compound & space group & case & theory & computed energy band gap [eV] \\
\hline
Pd8AuZn2 & C2/m & - & HSE12 & 0.00 \\
tetragonal Ag$_{5}$Se$_{4}$(001) surface & I4/m, no. 87 & 8.6 Å slab & vdW-DF-C09 & 0.00 \\